Simulation summary

* low-density amorphous InGaZnO$_{4}$ (5.53 g/cm³), Zn atom (bonded to 3 O; 3.21 Å from the defect) at interstitial H (charge +1; as a hydroxyl; nearest metals Zn at 2.4 Å, Ga at 2.6 Å, Ga at 2.6 Å, In at 3.1 Å and Zn at 3.2 Å): HSE06 on r2SCAN geometries (remark: such values missed their lab check; a learned potential made the glass; the sign means little, as η is near 1) quadrupole coupling C_Q of ⁶⁷Zn -50.6 MHz